DFT results

We ran r²SCAN+rVV10 on TlGaSe₂ (space group No. 140) and found that its pressure derivative of the band gap is -76.5 meV/GPa, its computed band gap volume deformation potential is 2.62 eV, its computed volume deformation potential of the minimum direct band gap is 2.62 eV and its bulk modulus (K) is 34.3 GPa. When CuHPO₃·2H₂O (space group No. 19) is calculated with DFT (r2SCAN), the pressure derivative of the band gap is -36.3 meV/GPa, the computed band gap volume deformation potential is 1.81 eV, the computed volume deformation potential of the minimum direct band gap is 1.85 eV, the normalized volume derivative of the magnetic moment, (V/M)(dM/dV) is 0.01 and the bulk modulus (K) is 49.9 GPa. When erbium gallium garnet (Er₃Ga₅O₁₂) is calculated with DFT (r2SCAN) (remark: 4f levels left out), the pressure derivative of the band gap is 38.0 meV/GPa, the computed band gap volume deformation potential is -6.94 eV, the computed volume deformation potential of the minimum direct band gap is -6.94 eV and the bulk modulus (K) is 183 GPa. We ran DFT (r2SCAN) on epsilon-VO(PO₄) (space group No. 9) and found that its pressure derivative of the band gap is 15.5 meV/GPa, its computed band gap volume deformation potential is -0.65 eV, its computed volume deformation potential of the minimum direct band gap is -1.18 eV and its bulk modulus (K) is 41.8 GPa.